{"compound": "Ti8C3N4", "space_group": "P4332", "method": "GGA-PBEsol", "e-ph-limited resistivity at 300 K, minimised over current direction [uOhm cm]": 78.88, "electrical resistivity anisotropy ratio (max/min)": 1.00, "ρ_ph(77 K) from Ziman's resistivity formula [uOhm cm]": 3.97, "phonon-limited temperature coefficient of resistivity α (300 K) [% per K]": 0.506, "electron momentum relaxation time at 300 K (Drude model) [fs]": 22.1, "Drude plasma frequency ω_p from PBEsol [eV]": 1.68}